DFT results

HSE06 on r2SCAN geometries run on InAs (space group F-43m) doped with 5.6×10²⁰ cm⁻³ Hg occupying 3.12% of the In sublattice, periodically repeated neutral impurity, at the pure host's r2SCAN+rVV10 lattice constants, SOC not included (remark: not checked against measurements) finished: free holes per dopant = 1, calculated host bandgap before doping = 0.381 eV
LAK on r2SCAN geometries run on AlSb (space group F-43m) doped with 2.7×10²⁰ cm⁻³ Mg occupying 1.56% of the Al sublattice, periodically repeated neutral impurity, at the pure host's r2SCAN+rVV10 lattice constants, SOC not included (remark: not checked against measurements) finished: free holes per dopant = 1
r2SCAN meta-GGA run on GaP (space group F-43m) doped with 7.7×10²⁰ cm⁻³ Be occupying 3.12% of the Ga sublattice, neutral dopants arranged periodically, fixed undoped r2SCAN cell, without spin-orbit interaction (remark: not checked against measurements) finished: free holes per dopant = 1
LAK on r2SCAN geometries run on AlAs (F-43m) at 6.25% Mg occupancy of the Al site (1.4×10²¹ Mg atoms per cm³), neutral dopants arranged periodically, fixed undoped r2SCAN cell, without spin-orbit interaction (remark: not checked against measurements) finished: free holes per dopant = 1
TASK on r2SCAN geometries run on ZnTe (F-43m) with Sb on 6.25% of the Te sites (1.1×10²¹ cm⁻³), periodic array of neutral dopants, at the undoped r2SCAN+rVV10 lattice, no spin-orbit coupling (remark: not checked against measurements) finished: free holes per dopant = 1
r2SCAN meta-GGA run on BAs (F-43m) at 3.12% Cd occupancy of the B site (1.1×10²¹ Cd atoms per cm³), neutral dopants arranged periodically, fixed undoped r2SCAN cell, without spin-orbit interaction (remark: not checked against measurements; one dopant per cell can't show mixed charge states) finished: free holes per dopant = 1
TASK on r2SCAN+rVV10 geometries run on 2H-phase MoS₂ (P63/mmc) with 1.56% P-for-S substitution (dopant concentration 5.8×10²⁰ cm⁻³), bulk layered compound, periodic impurities in the neutral charge state, lattice vectors from r2SCAN+rVV10 before doping, SOC off (remark: not checked against measurements) finished: free holes per dopant = 1
r2SCAN meta-GGA run on SiGe (F-43m) at 6.25% Mg occupancy of the Ge site (1.5×10²¹ Mg atoms per cm³), ordered alloy, neutral dopants in a periodic supercell, undoped r2SCAN lattice parameters, without SOC (remark: not checked against measurements; one dopant per cell can't show mixed charge states) finished: free holes per dopant = 2